Within r²SCAN shifted to the HSE06 gap, PmCsSiO₄ (space group P2₁/m) (remark: 4f levels left out) is found to have a direct-transition absorption onset at α = 1 × 10⁴ cm⁻¹ of 6.46 eV, a theoretical offset of the absorption onset above the band gap of 0.22 eV, a direct-transition absorption onset at α = 10 × 10⁴ cm⁻¹ of 7.23 eV, a linear absorption coefficient (direct transitions, 589 nm) of 0.00 per μm and a maximum theoretical PV efficiency for a 0.5-micrometer-thick absorber (direct absorption only) of 0.0 %. W₂V₃Nb (space group Cmmm) was studied in r2SCAN meta-GGA, where its resistivity–mean free path product along the worst axis equals 6.47 ×10⁻¹⁶ Ω m².